Computed values

Crystal  Functional  Remark  Log10 of the rate per molecule in s⁻¹ under 100 Pa of the co-reactant (200 °C)  Log10 of the rate per molecule in s⁻¹ under 100 Pa of the co-reactant (300 °C)  Log10 of the rate per molecule in s⁻¹ under 100 Pa of the co-reactant (400 °C)
gas-phase reaction MoCl6 + NH3 → MoCl5(NH2) + HCl  transition-state theory on r2SCAN-D4//PBE0-D3(BJ)  not checked against measurements; the barrier from the reactants' complex may be much higher  -2.3  -1.3  -0.6